Calculated properties

Task: estimate the r2SCAN on HSE06 geometries result for the silicon-vacancy pair (Si(B)–V(B)) in c-BN (charge +1, spin 3/2, about Cs symmetry, nucleus: B with 4 N at 1.53 to 1.58 Å, 3.09 Å from the atom with the most spin, mean of 2 alike) (remark: in a test radical the isotropic part was over 25% off the all-electron value).
Answer: isotropic ¹¹B hyperfine coupling constant -7.64 MHz and ¹¹B anisotropic hyperfine constant b (A∥ = a + 2b) 0.98 MHz